| Compound | System | Method | Remark | Result |
|---|---|---|---|---|
| wurtzite GaN with Zn on 8.33% of the cation sites and Ge on 8.33% of the cation sites | stress-free, one quasi-random Ga40Zn4Ge4N48 cell | r²SCAN | not checked against measurements | clamped static relative permittivity perpendicular to the c axis 9.92; static relative permittivity εr along c at constant strain 11.07 |
| Mo + F dissociation channel of the isolated MoF molecule | - | PBE0-D3(BJ)//ωB97X-D3(BJ) | not checked against measurements | dissociation energy at 0 K 4.67 eV |
| TiO2 (brookite, 2 Ce in place of Ti per 8 f.u. cell) | one quasi-random cell, stress-free, space group Pc | r2SCAN+rVV10 | not checked against measurements; the brookite cell's phonons weren't tested | average bond length at the Ce sites 2.219 Å; effective CN of Ce atoms 5.9; average bond length at the Ti sites 1.933 Å; effective CN of Ti atoms 5.3 |
| zinc-blende GeSi | substitutional Pt impurity at the Si site (Pt_{Si}) | HSE06 | - | shortest Pt–Ge separation, defect charge +1 2.43 Å; off-center displacement of Pt (charge state +1) 0.04 Å; shortest Pt–Ge separation, defect charge 0 2.38 Å; off-center displacement of Pt (charge state 0) 0.20 Å; shortest Pt–Ge separation, defect charge -1 2.38 Å; off-center displacement of Pt (charge state -1) 0.19 Å |